DFT results

CaPdCu2 [R3m] was studied in r2SCAN meta-GGA, where its density equals 6.085 g/cm^3, its nearest-neighbor distance averaged over all atoms equals 2.561 Å, its lattice parameter a equals 4.231 Å, its c equals 14.45 Å and its mean Pd-site bond distance (CN = 7) equals 2.598 Å.
monoclinic Ag4SiGeSe2S4 [Cm] was studied in r2SCAN meta-GGA, where its density equals 4.916 g/cm^3, its nearest-neighbor distance averaged over all atoms equals 2.303 Å, its lattice parameter a equals 7.196 Å, its length of lattice vector b equals 11.81 Å, its c equals 7.199 Å and its conventional unit cell angle β equals 115.4 deg.
Within r2SCAN meta-GGA, Li2Al [C2/m] is found to have a density of 1.332 g/cm^3, a nearest-neighbor distance averaged over all atoms of 2.743 Å, a lattice parameter a of 10.66 Å, a length of lattice vector b of 2.869 Å, a c of 6.874 Å and a conventional unit cell angle β of 104.1 deg.
Within r2SCAN meta-GGA, La2ZnSi [Amm2] is found to have a density of 5.772 g/cm^3, a nearest-neighbor distance averaged over all atoms of 2.872 Å, a lattice parameter a of 4.182 Å, a length of lattice vector b of 4.474 Å, a c of 11.42 Å and a mean Zn-site bond distance (CN = 2) of 2.555 Å.
tetragonal ordered Hf0.5Zr0.5B [P4/mmm] was studied in GGA-PBEsol, where its density equals 8.605 g/cm^3, its nearest-neighbor distance averaged over all atoms equals 2.412 Å, its lattice parameter a equals 3.414 Å, its c equals 4.824 Å and its mean B-site bond distance (CN = 6) equals 2.413 Å.
Within r2SCAN+D3(BJ), La2SeO5 [Aem2] is found to have a density of 5.490 g/cm^3, a nearest-neighbor distance averaged over all atoms of 1.981 Å, a lattice parameter a of 11.17 Å, a length of lattice vector b of 16.60 Å, a c of 5.700 Å and a mean radius of the first coordination shell around the lanthanum site of 2.322 Å.
hexagonal hafnium tantalum niobium nitride HfTaNb4N6 [P-6m2] was studied in r2SCAN meta-GGA, where its density equals 10.46 g/cm^3, its nearest-neighbor distance averaged over all atoms equals 2.208 Å, its lattice parameter a equals 2.989 Å, its c equals 16.73 Å and its mean Hf-site bond distance (CN = 6) equals 2.246 Å.
Within r2SCAN meta-GGA, TiSe [P4/mmm] is found to have a density of 6.418 g/cm^3, a nearest-neighbor distance averaged over all atoms of 2.773 Å, a lattice parameter a of 3.201 Å, a c of 3.203 Å and a mean Se-site bond distance (CN = 2) of 2.773 Å.